Calculated properties

With SOGGA, we obtain for a (010)-oriented La3Pd2Sn4 surface in C2/m, #12 (4.7 Å thick film) a density of states within about 0.2 eV of the Fermi level of 0.596 states/eV per atom.